## CdSnBiSb (I212121)
LDA results
average volume per atom: 34 Å³/atom

## Zr2PtPd (Cmmm), on the lattice of Ti2PtPd
HISS results
calculated bandgap: 0.0 eV

## Zr2Pt3Al (R-3m)
MACE-MPA-0 (machine-learned potential) results
heat of formation: -1.0 eV/atom

## Y3HfO (Pm-3m)
LDA results
average volume per atom: 21 Å³/atom

## InHSe (P-1)
PET-MAD-S 1.6+D3(BJ) (machine-learned potential) results
softest optical mode frequency at q = 0 (negative if unstable): 37.09 cm⁻¹

## WTiSiGe3 (Cm)
r²SCAN results
⟨d⟩ from the Ti site to its 10 NNs: 2.715 angstrom

## ZnInGaTe3S (P1)
MACE-MPA-0 (machine-learned potential) results
heat of formation: -0.5 eV/atom

## delafossite CuAlO2 (R-3m), +3% biaxial strain in the (10-10) plane, other dimensions held
r²SCAN results
⟨dNN⟩: 1.916 angstrom
minimum distance from O to its nearest neighbors: 1.914 angstrom
maximum first-shell O–neighbour separation r_max: 1.949 angstrom

## CaPdCu2 (R3m)
PBEsol+SOC results
average DOS within approximately ±0.2 eV of the Fermi level: 0.376 states/eV per atom

## 1T-PtS2 (P-3m1)
r2SCAN+D3(BJ) results
calculated Eg^dir: 1.040 eV

## NiIr7 (Fm-3m)
PBEsol+SOC results
net magnetic moment μ: 0.2 Bohr magnetons per atom

## VMo (Pm-3m)
PBEsol+SOC results
remark: without LO-TO splitting
highest-frequency Γ mode without LO–TO splitting: 300 cm⁻¹

## Al2PNbO8 (Cmmm)
r²SCAN results
softest optical mode frequency at q = 0 (negative if unstable): -190.7 cm⁻¹
average ε∞: 4.294
mean long-wavelength refractive index: 2.072

## ordered Ga0.5Al0.5N (Pmmn), -2% biaxial strain in the (100) plane
r²SCAN results
average volume per atom: 9 Å³/atom

## Sc2MoGa3 (R-3m)
PBEsol+DMFT results
largest lasting magnetic moment of any d shell in the paramagnetic regime: 0.187 μ_B
instantaneous d-shell moment (maximum over sites): 1.787 μ_B
quasiparticle mass renormalization: 1.054

## Ir5Cu (P4/mmm)
GGA-PBEsol results
resistivity–mean free path product in the basal plane: 4.920 10⁻¹⁶ Ω m²
ρ0 × λ (∥ c): 6.970 10⁻¹⁶ Ω m²
isotropic Poisson ratio (VRH): 0.264
aggregate compressional wave velocity VP: 5.262 km/s
transverse elastic wave velocity in the polycrystal: 2.980 km/s
θD^el: 412.7 K